Calculated properties

* α-cristobalite SiO2(101) with 4.9 single silanols per nm², band of the Si-O stretch of OH bonded to Si (mixed with the motion of the slab's own bonds; 4 modes per cell) at the reacting site after the step O-HfCl3* + glycol → O-HfCl2(OCH2CH2OH)* + HCl (earlier: HfCl4 binds at O-H and loses Cl as HCl), 1.6 nm² cell: rev-vdW-DF2 (remark: such values missed their lab check in r2SCAN+rVV10; the product may have lower forms) ω_harm (intensity-weighted mean) 941 cm⁻¹